Computed values

ordered Na0.5Li0.5BiO3 [R3] (using the NaLiNb2O6 cell parameters) was studied in MACE-MPA-0 (machine-learned potential), where its lowest optical phonon frequency at Γ (imaginary shown as negative) equals 140.4 cm⁻¹. Within PBEsol, Ir3In [Pm-3m] is found to have a density of states within about 0.2 eV of the Fermi energy of 1.017 states/eV per atom, a shear modulus (VRH average) of 96.57 GPa, a VRH Young's modulus of 259.9 GPa, a single-crystal elastic constant C11 of 353.4 GPa, a single-crystal elastic constant C12 of 243.9 GPa and a single-crystal elastic constant C44 of 141.1 GPa.